First-principles data

With DFT (PBEsol), we obtain for gallium replacing molybdenum in TaMoSi2C4 [P3m1] (1 out of 4) a substitution energy of 0.6 eV.

Calculations on a freestanding sheet of Mo2STe3 with HSE06 hybrid DFT (remark: doubtful) yield a valence band maximum below the vacuum level of 5.6 eV.

With DFT-LDA, we obtain for AlSiS3 [P-31m] an orientationally averaged effective hole mass (harmonic average) of 1.077 mₑ.

Calculations on the (11-20) facet of hafnium zirconium niobium nitride Hf2ZrNbN3 [R3m] (6.3 Å thin film) with DFT (PBEsol) yield a workfunction of 3.4 eV.